Calculated properties

reaction MoO(PhEt)* → Mo(PhEt)* + O* on Mo(110), PhEt: ethylbenzene by rev-vdW-DF2 (remark: the saddle has no imaginary mode on a rigid slab) -> TS Mo···O distance (bond cleavage) 3.22 angstrom, Q_ads^TS (Bader, net) -1.75 e, zero-point energy correction to the forward activation energy 0.00 eV
wurtzite AlN with In on 8.33% of the cation sites, with the dopants filling whole columns along c, stress-free, Al44In4N48 cell by r²SCAN+rVV10 -> crystallographic density 3.737 g/cm³, effective IR-active phonon frequency for E ⊥ c 655 cm⁻¹, effective frequency of polar phonons polarized along c 601 cm⁻¹
silicon-doped tetragonal HfO2 (P42/nmc) with 3.12% of cation sites taken by Si and 3.12% of O sites empty without charge compensation, fully relaxed, single Hf31SiO62 SQS by DFT (LDA) (remark: not checked against measurements) -> calculated band gap Eg (counting any defect levels) 1.36 eV
aqueous [NbO(C3H2O4)(OH)2(H2O)]⁻, distorted octahedral, singlet, ligand bound by 2 carboxyl O; ligand, in any protonation state: malonate by B3LYP-D4/C-PCM with no outer waters -> shortest distance from Nb to a coordinated carboxyl O atom 2.106 angstrom, longest bond distance between Nb and a carboxyl O of the ligand 2.112 angstrom, r(Nb-oxo) 1.733 angstrom, Nb–OH distance 1.956 angstrom, niobium–water bond length 2.457 angstrom
adsorbate-free In2O3(111) in the bixbyite structure, O atom (in C2H3O2; bonded to C, and to In of the surface; one of 2 alike) of reacted acetic acid (split into C2H3O2 (on In) and H (on O)), at a coverage of 0.56/nm² by PBEsol ΔSCF on r²SCAN+rVV10 geometries (remark: not checked against measurements; other products may be lower) -> O 1s core-level shift (CLS) from the line of O bound to C in gas-phase AcOH -1.22 eV
the reaction CH3N(CH3)CH2CH2NCH3* → CH3N(CH3)CH2CHNCH3* + H* on Ni/Si-terminated NiSi(111) by harmonic transition-state theory on rev-vdW-DF2 (remark: this method missed its lab check on barriers) -> log10 of the forward rate constant in s⁻¹ at 200 °C 1.9, log10 of the forward rate constant in s⁻¹ at 300 °C 3.9, log10 of the forward rate constant in s⁻¹ at 400 °C 5.2, log10 kb (s⁻¹ per site, unit coverages) at 300 °C -0.6
clean Si(100)-p(2×2) surface with asymmetric dimers, O atom (bonded to N, and to Si of the surface) of intact adsorbed Co(CO)3(NO), at a coverage of 0.85/nm² by HSE06 ΔSCF on r²SCAN+rVV10 geometries (remark: not checked against measurements; less sure, as electrons probably drifted into a level that the hole pulls down) -> O 1s core-level shift (CLS) from the line of O bound to N in gas-phase Co(CO)3(NO) -3.63 eV
isolated neutral N–Mg diatomic system, lowest electronic state found, relative to the separated-atom limit by scalar-relativistic LDA (remark: not checked against measurements) -> interaction energy at a separation of 1.3 Å 5.574 eV, interaction energy at a separation of 1.4 Å 2.897 eV, interaction energy at a separation of 1.5 Å 0.968 eV, interaction energy at a separation of 1.6 Å -0.171 eV, interaction energy at a separation of 1.8 Å -1.044 eV, interaction energy at a separation of 2 Å -1.248 eV
low-density non-crystalline InGaZnO4 (mass density 5.24 g/cm³), O atom (neighbours Ga at 1.92 Å (which has 4 O), In at 2.16 Å (4 O), In at 2.37 Å (6 O), Zn at 2.37 Å (4 O); 2.19 Å from the defect) at an O vacancy (charge +2; the missing O was bonded to 1 In and 2 Ga; nearest metals Ga at 1.9 Å, Ga at 2.0 Å, In at 2.6 Å, In at 3.0 Å and Zn at 3.5 Å) by LAK ΔSCF on r²SCAN geometries (remark: not checked against measurements; a learned potential made the glass; without the cell's charged background, about 0.2 eV higher per unit of positive charge) -> O 1s XPS binding energy shift vs. the mean over O atoms in the defect-free film 0.59 eV
β-N4Si3, P–P complex (P_Si–P_Si), charge +1, spin 1/2, about C1 symmetry, nucleus: Si with 4 N at 1.72 to 1.73 Å, 2.89 Å from the atom with the most spin by PBEsol on HSE06 geometries (remark: this charge is never the stable one; the isotropic part lacks core polarization) -> isotropic part of the ²⁹Si hyperfine tensor -79.2 MHz, anisotropic ²⁹Si hyperfine constant b (A∥ = a + 2b) -4.96 MHz
baddeleyite (O2Zr), Mg_i diffusion, path: the lowest for long-range travel, charge +2 by hybrid DFT (HSE06) (remark: a rival form or path lies close; not checked against measurements) -> lowest eigenvalue of the saddle-point elastic dipole tensor relative to the orientation-averaged ground state (positive for lattice expansion) 1.2 eV, middle principal value of the elastic dipole difference between the transition state and the orientational average of the ground state, positive for expansion 9.2 eV, largest eigenvalue of ΔPij = Pij(saddle) − ⟨Pij(ground state)⟩ averaged over orientations (positive for lattice expansion) 20.4 eV
reaction MoO2Cl2* + Si* → MoO2Cl* + SiCl* on Si-terminated tetragonal MoSi2(112) precovered with 12.1 O per nm², slab cell with a surface area of 1.24 nm² by optB88-vdW//rev-vdW-DF2 (remark: this method puts whole depositions too far uphill; the surface itself rearranges; an adsorbed state may be short-lived; it may split as it lands; the layer rearranges into a higher form than its reference, and a lower one may exist; the layer rearranges into a lower form than its reference; the layer has a lower arrangement that the search missed; may include a further rebuilding of the surface) -> reaction energy for separately adsorbed reactants and products 0.20 eV